Calculated properties

Calculations on the band of the symmetric C-H stretch of CH3 bonded to Si (the higher in wavenumber of 2 such; 2 modes per cell) at the reacting site after the step SiMe3Cl → SiMe3* + Cl* on bare monoclinic HfO2(-111) (1.3 nm² cell) with rev-vdW-DF2 (remark: such values missed their lab check in r2SCAN+rVV10; the product may have lower forms) yield a harmonic vibrational frequency (intensity-weighted average) of 2936 1/cm.
Calculations on the reaction O-SiH2Me* + H2O → O-SiHMe(OH)* + H2 (co-reactant's ligand exchange; following O-H* + SiH3Me → O-SiH2Me* + H2; the grafted Si is bonded to one O of the surface) on α-cristobalite SiO$_2$(101) surface with 4.9 single silanol groups/nm² (1.63 nm² supercell) with HSE06-D3(BJ)//r2SCAN+rVV10 with a CCSD(T) cluster correction (remark: not checked against measurements) yield an energy change on reactant adsorption (adsorbed minus separated) of -0.63 eV, a ΔE$_{rxn}$ (separated reactants → separated products) of -1.35 eV, a ΔE (separated reactants → adsorbed products, before desorption) of -1.42 eV and an energy cost of releasing the product molecule from the surface into the gas phase of 0.08 eV.